First-principles data

With HSE06 hybrid DFT, we obtain for Cd4Hg3S2Se5 (space group R3m, no. 160) a theoretical electronic band gap of 0.00 eV.
Calculations on W4Mo3 (space group R-3m, no. 166) ((0001) biaxial strain, ε = -1.2%) with HSE06 hybrid DFT yield a theoretical electronic band gap of 0.00 eV.